DFT results

At the HSE level, Bi2CaO6 in No. 162 shows a calculated band gap of 2.63 eV.

At the r²SCAN level, Sc3CS2 in C2/m shows a calculated band gap of 0.00 eV.